Simulation summary

[GAM] trigonal Ti4TaCrGe4 [P3m1]: density of states within about 0.2 eV of the Fermi level = 0.670 states/eV per atom, spin polarisation near the Fermi level = -7.03 %, largest spin moment on one atom = 2.625 μB
[DFT-r2SCAN] Nb7Pt [I4/mmm]: density of states within about 0.2 eV of the Fermi level = 0.737 states/eV per atom
[DFT-PBEsol] monoclinic BiHf5N4 [C2/m]: density of states within about 0.2 eV of the Fermi level = 0.466 states/eV per atom
[DFT-HSE06] tetragonal LaMnNP [P4/nmm], (001) in-plane biaxial strain of -1.5%: density of states within about 0.2 eV of the Fermi level = 0.089 states/eV per atom, spin polarisation near the Fermi level = 22.02 %, largest spin moment on one atom = 2.138 μB